Within SCAN, monoclinic Hf2Zr3BN4 in C2/m, #12 (remark: doubtful: it includes the strain energy of another functional's geometry) is found to have an E_mix (ref. Hf5BN4 and Zr5BN4, both I4/m) of 2.289 meV/atom.